## Cu3Ag7 (P4mm, #99), (1 1 0)-oriented surface, slab thickness = 8.0 Å
DFT (LDA) results
calculated bandgap: 0.00 eV

## MnCuGa (P-6m2), (11-20) surface, 4.1 Å film
DFT-PBEsol results
calculated bandgap: 0.00 eV

## V4WRu, (110) film, about 8 Å thick, with Fe for the outermost Ru
DFT-HSE06 results
calculated bandgap: 0.00 eV

## Al5Cu (P4/mmm, #123), (1 0 1)-oriented surface, slab thickness = 10.9 Å
HISS results
calculated bandgap: 0.00 eV

## wurtzite-derived Mg2SbN3 (Cmc2_1, #36), (1 0 0)-oriented surface, slab thickness = 10.3 Å
DFT-PBEsol results
calculated bandgap: 1.51 eV

## Ni3Ru4 (C2/m, #12), (0 0 1)-oriented surface, slab thickness = 7.6 Å
DFT-HSE06 results
calculated bandgap: 0.00 eV

## Pt3Ni7 (Pmm2), (110) surface, 8.4 Å film
DFT-HSE06 results
calculated bandgap: 0.00 eV

## AlGa2P2As (Fmmm, #69)
DFT-HSE06 results
calculated bandgap: 0.00 eV